Calculated properties

BI3 adsorbed on Mo(321) by rev-vdW-DF2 (remark: this method missed its lab check on binding energies; an adsorbate has partly split; some starts fell apart, so it may be short-lived) → harmonic Gibbs free energy of adsorption at 10 Pa and 200 °C -1.12 eV, harmonic Gibbs free energy of adsorption at 10 Pa and 300 °C -0.87 eV, harmonic Gibbs free energy of adsorption at 10 Pa and 400 °C -0.63 eV